{"formula": "InAl₂PAs₂", "sg": "No. 119", "case": "at 2 GPa", "xc": "GLLB-SC", "remark": "doubtful", "mean electron effective mass [m_e]": 0.34}
{"formula": "zirconium dioxide", "sg": "No. 29", "xc": "PBEsol", "remark": "doubtful", "mean electron effective mass [m_e]": 1.92}
{"formula": "ZrGeO4", "sg": "Pmn21", "case": "+3% biaxial strain in the (100) plane", "xc": "PBE", "mean electron effective mass [m_e]": 0.35}
{"formula": "W₃MoSe₆Te₂", "sg": "No. 156", "case": "under biaxial strain of +1.5% in the (0001) plane", "xc": "LDA", "mean electron effective mass [m_e]": 0.57}
{"formula": "ZnAl₂ZrN₄", "sg": "No. 6", "xc": "PBEsol", "mean electron effective mass [m_e]": 0.35}
{"formula": "PdP2", "sg": "C2/c", "case": "+1.5% biaxial strain in the (001) plane, other dimensions held", "xc": "PBE", "mean electron effective mass [m_e]": 0.20}
{"formula": "PZO", "sg": "No. 99", "case": "(001) in-plane biaxial strain of +2%, no out-of-plane cell relaxation", "xc": "PW91", "mean electron effective mass [m_e]": 0.35}
{"formula": "Cd2Hg2S3Se", "sg": "P3m1", "xc": "r2SCAN", "mean electron effective mass [m_e]": 0.05}
{"formula": "3R-CuRhO₂", "case": "uniaxial strain ε = +1.6% along [11̄00]", "xc": "GLLB-SC", "remark": "doubtful", "mean electron effective mass [m_e]": 0.58}
{"formula": "SnSiO4", "sg": "I-4", "case": "-0.5% biaxial strain in the (110) plane", "xc": "PBE+D3(BJ)", "mean electron effective mass [m_e]": 0.60}
{"formula": "Zn₄S₃Se", "sg": "No. 6", "xc": "LDA", "mean electron effective mass [m_e]": 0.16}
{"formula": "NaBiO₂", "sg": "No. 166", "case": "under biaxial strain of +4.5% in the (101̄0) plane", "xc": "PBE", "mean electron effective mass [m_e]": 0.34}
{"formula": "Na₄SnO₃", "sg": "No. 9", "case": "under biaxial strain of -2.4% in the (100) plane", "xc": "PBEsol+D3(BJ)", "mean electron effective mass [m_e]": 1.54}
{"formula": "MgZn₆O₇", "sg": "No. 44", "case": "under biaxial strain of +2% in the (001) plane", "xc": "r2SCAN+D4", "mean electron effective mass [m_e]": 0.21}
{"formula": "Sc₂InGaO₆", "sg": "No. 164", "case": "[112̄0] axis strained by +3%, remaining dimensions unchanged", "xc": "PBE", "mean electron effective mass [m_e]": 0.28}
{"formula": "delafossite cuprous aluminate", "sg": "No. 166", "case": "under biaxial strain of -1.6% in the (0001) plane", "xc": "PBE", "mean electron effective mass [m_e]": 0.69}
{"formula": "InGa2N3", "sg": "P3m1", "case": "+1.2% uniaxial strain along [1-100]", "xc": "PBEsol", "mean electron effective mass [m_e]": 0.07}
{"formula": "TiSi2GeO8", "sg": "P-1", "case": "at 12 GPa", "xc": "PBEsol", "remark": "doubtful", "mean electron effective mass [m_e]": 2.02}
{"formula": "cristobalite-type BPO4", "sg": "I-4", "case": "+1% uniaxial strain along [100], other dimensions held", "xc": "PBE", "mean electron effective mass [m_e]": 0.58}
{"formula": "MgPb₂S₂Se", "sg": "No. 156", "xc": "WC", "mean electron effective mass [m_e]": 0.52}
{"formula": "24R-SiC", "sg": "R3m", "case": "at 16 GPa", "measured": "SiC (alpha, wurtzite, P63mc) at ambient pressure: electron mass 0.6 m_e (300 K)", "xc": "GFN1-xTB (tight binding)", "mean electron effective mass [m_e]": 0.59}
{"formula": "ZrSiC₂", "sg": "No. 156", "case": "under biaxial strain of +1.6% in the (0001) plane", "xc": "r2SCAN", "mean electron effective mass [m_e]": 0.78}
{"formula": "CuAlCl₂Br₂", "sg": "No. 8", "case": "uniaxial strain ε = -1% along [010]", "xc": "LDA", "mean electron effective mass [m_e]": 0.36}
{"formula": "TaNb₃N₄", "sg": "No. 5", "xc": "PBE", "remark": "doubtful", "mean electron effective mass [m_e]": 0.49}